Simulation summary

formula, space group, system, functional, remark, result
YZnPS, R-3m, "sheet, 2 layers", r2SCAN+D3(BJ), -, hole mass (harmonic mean over directions) 0.233 m_e
monoclinic BaSr3Pd4Te4, C2, -, optB88-vdW, doubtful: the gap is so narrow that the bands may be inverted, hole mass (harmonic mean over directions) 0.425 m_e
monoclinic SrSbO3, C2/m, -, PBEsol+D3, doubtful, hole mass (harmonic mean over directions) 0.880 m_e
MgCd3Zn2Te6, Cm, -, r2SCAN, -, hole mass (harmonic mean over directions) 0.311 m_e
NaLiO2, P63/mmc, -, r2SCAN+D4, -, hole mass (harmonic mean over directions) 1.587 m_e
rhombohedral Cu3VSTe3, R3m, -, SCAN, -, hole mass (harmonic mean over directions) 0.355 m_e
monoclinic InSb5Se4Te5, Cm, -, TASK, -, hole mass (harmonic mean over directions) 0.390 m_e
triclinic CuS2C2O6F6, P-1, "atomically thin sheet, number of layers: 1", HISS, -, hole mass (harmonic mean over directions) 1.902 m_e; largest spin moment on one atom 0.851 μB
rhombohedral KTlCl2, R3m, -, LDA, doubtful, hole mass (harmonic mean over directions) 1.494 m_e
orthorhombic MgPb4S4Se, Imm2, -, r2SCAN, -, hole mass (harmonic mean over directions) 0.239 m_e
monoclinic ScIn2AlGaN5, Cm, -, optB86b-vdW, doubtful, hole mass (harmonic mean over directions) 0.617 m_e
monoclinic Pb3S2Te, C2/c, -, LDA, doubtful, hole mass (harmonic mean over directions) 0.126 m_e
triclinic NiSe5SF2, P1, -, rev-vdW-DF2, -, hole mass (harmonic mean over directions) 0.668 m_e; energy of mixing from NiS6F2 and NiSe6F2 in the P-1 structure 4.430 meV/atom
monoclinic NaLiMnBr2Cl2, Pm, -, SCAN, doubtful, hole mass (harmonic mean over directions) 2.396 m_e
BeCuGaSe3, Cm, -, r2SCAN, doubtful, hole mass (harmonic mean over directions) 0.875 m_e
Hf2Zr3S7Se3, Cm, -, MS0, -, hole mass (harmonic mean over directions) 0.345 m_e